Calculated properties

r2SCAN+rVV10 gives AbbA BccB AbbA BaaB-stacked 4-layer GaSe (atomic planes listed from the bottom, A/B/C for anions and a/b/c for cations) (remark: not checked against measurements) a mean electrostatic potential at layer 2's atoms minus layer 1's (from the bottom) of -11.5 mV, an electron transfer upward from layer 1 to layer 2 of 0.62 ×10¹² cm⁻², a mean electrostatic potential at layer 3's atoms minus layer 2's (from the bottom) of 19.0 mV, an electron transfer upward from layer 2 to layer 3 of -0.66 ×10¹² cm⁻², a mean electrostatic potential at layer 4's atoms minus layer 3's (from the bottom) of -7.9 mV and an electron transfer upward from layer 3 to layer 4 of 0.07 ×10¹² cm⁻².

rev-vdW-DF2 with spin-orbit coupling gives 6-layer WSe2 (stacking AbA, CaC, AbA, BcB, AbA, BcB) (atomic planes listed from the bottom, A/B/C for anions and a/b/c for cations) (remark: not checked against measurements) a mean electrostatic potential at layer 2's atoms minus layer 1's (from the bottom) of 59.9 mV, a mean electrostatic potential at layer 3's atoms minus layer 2's (from the bottom) of -51.5 mV, a mean electrostatic potential at layer 4's atoms minus layer 3's (from the bottom) of -50.9 mV, a mean electrostatic potential at layer 5's atoms minus layer 4's (from the bottom) of 49.3 mV and a mean electrostatic potential at layer 6's atoms minus layer 5's (from the bottom) of -59.9 mV.